Ru2Al3 [No. 139], isolated [110] wire in vacuum, 0.44 nm in diameter,, 5 atoms/cell, cell formula Al3Ru2
functional: r²SCAN
remark: not checked against measurements; magnetic here, unlike the bulk, perhaps spuriously
excess energy over the bulk crystal (0 K): 1.963 eV/atom
excess energy per nominal surface area (0 K): 2.59 J/m²

Ta2Si [No. 140], isolated [001] wire in vacuum, 0.49 nm in diameter,, 6 atoms/cell, cell formula Ta4Si2
functional: RPBE on rescaled r2SCAN geometries
remark: not checked against measurements; run without spin, though it may be magnetic
excess energy over the bulk crystal (0 K): 2.237 eV/atom
excess energy per nominal surface area (0 K): 2.70 J/m²